Calculated properties

[DFT (r2SCAN)] ordered Al0.75Ga0.25N (#215): orientationally averaged electronic relative permittivity εr,∞ = 4.526
[HSEsol] HfZrTi2S8 (P2): computed band gap = 1.23 eV
[DFT-PBE] IrCoGeSi (001) (#4), d_slab = 14.3 Å: surface energy per unit area = 1.40 J m⁻²
[DFT-PBEsol] CaCo2As2 (101) (#139), d_slab = 11.0 Å: work function φ = 4.61 eV
[DFT-PBE] BaSeS (Cc), (010) surface, 9.9 Å film: surface energy per unit area = 0.50 J m⁻²
[rev-vdW-DF2] 2H-WS2 (P63/mmc), neutral Cu interstitial, 24-atom cell: maximum host-atom displacement Δr_max = 0.180 Å
[r2SCAN+D3(BJ)] 1T'-TaTe2 (C2/m), sheet, 2 layers: energy of cleavage = 0.50 J m⁻²
[DFT-PBE] famatinite Cu3SbS4 (I-42m), Zn substituting for Cu (site 2 of 2), 16.7% Zn: DOS near EF (about ±0.4 eV) = 0.390 states/eV per atom
[PBE+D3(BJ)] Hf3S5Te (#8), sheet, layer number N = 1: energy of cleavage = 0.37 J m⁻²
[PET-OMat-S (machine-learned potential)] L12 TiPt3 (111), d_slab = 9.0 Å: surface energy per unit area = 1.60 J m⁻²
[DFT-PBE] NbO2, sheet: work function φ = 7.01 eV
[PBE+D3(BJ)] BiSbTe3 (#10), sheet, thickness of 3 layers: E_vac − E_CBM = 4.38 eV
[DFT-PBEsol] Fe3CoNi4 (#6): volumetric mass density = 8.984 g/cm^3, mean distance to the closest neighbouring atom = 2.436 Å, lattice parameter a = 4.910 Å, lattice constant b = 4.032 Å, unit-cell parameter c = 4.936 Å, β (conventional cell) = 119.3 deg
[DFT-PBE] ordered AlSe0.75S0.25 (#156), neutral interstitial copper, simulation box of 32 atoms (remark: doubtful): net spin magnetization integrated over the cell = 0.333 Bohr magnetons, largest local spin magnetic moment μ_spin = 0.019 Bohr magnetons
[DFT-PBE] chalcopyrite CdGeAs2: E_form = -0.10 eV/atom; vs experiment: formation enthalpy = -64.8 kJ/mol
[MS2] ordered GaTe0.25Se0.25S0.5 (#8): hole eff. mass (directional harmonic avg.) = 0.438 m₀
[HSE03] GeSb2SeTe3 (#160) (remark: doubtful: the step to a band edge, which was taken from another method's bands, may not hold here): computed band gap = 0.19 eV
[rVV10] ordered WTaS1.5Te1.5Se (#156): DOS near EF (about ±0.4 eV) = 0.495 states/eV per atom, enthalpy of mixing ΔH_mix from the P3m1 end members W2Ta2S3Se5 and W2Ta2S3Te5 = 9.736 meV per atom
[MACE-MPA-0+D3(BJ) (machine-learned potential)] ordered Mg0.5Zn0.5O (010) (#12), d_slab = 7.5 Å: surface energy per unit area = 2.18 J m⁻²
[DFT-PBE] gamma-Nb4N3 (I4/mmm), O substituting for N (site 1 of 2), 1 in 15: substitution energy = -1.14 eV
[DFT-PBE] Ag6AsNO8 (#195) (remark: doubtful): DOS near EF (about ±0.4 eV) = 0.092 states/eV per atom
[GFN1-xTB (tight binding)] Ge5C3 (#25): DOS near EF (about ±0.4 eV) = 0.028 states/eV per atom
[DFT-PBEsol] HfMoN2 (11-20) (#187), d_slab = 4.4 Å: mean distance to the closest neighbouring atom = 2.083 Å, slab thickness between the outermost nuclei = 2.950 Å, shortest nearest-neighbor distance = 2.019 Å
[HSE06@PBE] LiNbO3-type MgSiO3 (11-20), d_slab = 9.8 Å: computed band gap = 5.25 eV; vs experiment: bulk MgSiO3 (enstatite, Pbca): band gap = 8.8 eV (300 K, normal-incidence specular reflectance)